[r2SCAN + spin-orbit coupling] IrRuFeTi in F-43m, #216: spin magnetisation = 0.99 T
[r2SCAN + spin-orbit coupling] filled β-manganese Co2Mo3N: spin magnetisation = 0.47 T